DFT results

Calculations on the reaction Mo(CO)6 → Mo(CO)5* + CO at a full inhibitor layer of pivalic acid (bound by tBuCOOH + OH* → C5H9O2* + H2O; 2.8 per nm²) on amorphous SiO2 with 4.1 OH/nm² (supercell area 1.45 nm², p_gas = 10 Pa) with transition-state theory on r2SCAN+rVV10 (remark: not checked against measurements; one patch of a glass that a learned potential made; the slab has a lower form; with estimated vibrations) yield a log10 A (s⁻¹), reaction from the adsorbed state, 250 °C of 12.1 and a log10(k/s⁻¹) from the adsorbed state at 250 °C of -7.1.
With transition-state theory on r2SCAN+rVV10, we obtain for the reaction [C5H14NSi]* + Hf(NMe2)4 → NMe2* + [C5H14NSi]Hf(NMe2)3* (Hf(NMe2)4 = tetrakis(dimethylamido)hafnium) at a full inhibitor layer of (dimethylamino)trimethylsilane (bound by SiMe3(NMe2) → SiC5H14N* + ½ H2; 1.9 per nm²) on bare (0001) face of ruthenium (supercell area 1.57 nm², p_gas = 10 Pa) (remark: not checked against measurements; from a constrained structure, not a true saddle; with estimated vibrations) a log10 A (s⁻¹), reaction from the adsorbed state, 250 °C of 8.6 and a log10(k/s⁻¹) from the adsorbed state at 250 °C of -9.2.